Simulation summary

When an O atom (bonded to 2 In and 2 Ga; 2.46 Å from the defect) at interstitial H (charge -1; as H on metal; nearest metals Ga at 1.9 Å, Ga at 2.0 Å, In at 2.0 Å, Zn at 2.6 Å and In at 3.3 Å) in amorphous In-Ga-Zn oxide (In:Ga:Zn = 2:3:1) is calculated with LAK on r2SCAN geometries (remark: such values missed their lab check; a learned potential made the glass; usually not the lowest form at this charge), the quadrupole coupling C_Q of ¹⁷O is -3.25 MHz.

We ran r2SCAN on r2SCAN+rVV10 geometries on a Cl atom (bonded to Ta; Cl-Ta 2.23 Å) of intact adsorbed TaCl5 on fluorine-passivated Si(100)-2×1 surface with a single F on every dimer atom (θ = 0.85 nm⁻²) and found that its Bader charge of Cl (ground state) is -0.42 e.

When substitutional S on the O site near the interface of amorphous HfO2 on monolayer MoS2 (distance to interface 2 = 0.9 Å, in a-HfO2, Hf coordination number 3) is calculated with r2SCAN+rVV10 (remark: one site in one model; a metastable level in HSE06; a nearby site is lower; a lower state of another sort isn't counted; includes a wider rearrangement of the stack; the same calculation in HSE06 missed its lab check), the transition level above valence band of monolayer MoS2 (+2/+1) is 1.53 eV.

When a free-standing (111) film of 6 cation layers cut from polar orthorhombic (Pca21) Hf0.5Zr0.5O2 (polar axis c, Hf and Zr in alternate planes, with 1 × (OH⁻ added on the positive face and H⁺ added on the negative face), doped with 1 Sr for Hf and 1 O vacancy per 45 Å² cell, dopants in the outermost cation layer at the polarization's negative face) is calculated with LDA on r2SCAN+rVV10 geometries (remark: the same calculation in r2SCAN+rVV10 missed its lab check; includes a lasting rearrangement of the host; the doped film is only metastable with the dopants in the middle; includes a rearrangement of a face with the dopants in the middle), the segregation energy from the film's middle (negative if favorable) is -2.259 eV per Sr.